Computed values

With TM, we obtain for Ca2 Ge1 O6 Si1 (No. 225) (remark: doubtful: the cell and its end members may not have kept one structure) an energy of mixing from CaSiO3 and CaGeO3 in the Pm-3m structure of 1.662 meV/atom.